Formula  Space group  System  Method  Remark  Result
BaAu2InBi  I-4m2  (100) surface, 9.4 Å film  DFT-HSE06  doubtful: it includes the strain energy of another functional's geometry  surface energy σ 0.56 J/m2
Cd5S3Se3Zn  No. 6  Cd_i⁰ defect, 24-atom cell, from the pure elements  WC  doubtful: it includes the strain energy of another functional's geometry  E_f 2.17 eV
BaPd2Sb2  -  slab cut parallel to the (100) plane, about 7 Å thick  vdW-DF3-opt1  -  workfunction 3.94 eV
fct CoPt  -  Mn_Pt defect, 1 in 16  r2SCAN+rVV10  -  energy of substitution 0.00 eV
AgBa2IO6  No. 148  Se_I defect, 1 in 4  r2SCAN+D3(BJ)  -  energy of substitution 0.50 eV
aluminum tetraoxycarbide  No. 36  Se_C defect, 1 in 6  DFT-HSE06  -  calculated maximum gap around the Fermi energy 2.905 eV; calculated electronic gap between occupied and empty levels 1.975 eV
AuNdSb2  No. 129  -  BEEF-vdW  -  total magnetic moment per atom 0.82 μB per atom
As3Co3NiS5  No. 146  -  DFT-HSE06  -  density of states within about 0.4 eV of the Fermi energy 0.447 states/eV per atom